Bi2YLaSe4 (P4/mmm, #123)
functional: GGA-PBE
remark: doubtful
density of states N(E) averaged over approximately EF ± 0.4 eV: 0.580 states/eV per atom

SnSi3 (P21/m)
functional: MACE-MPA-0 (machine-learned potential)
V/N: 24 A^3/atom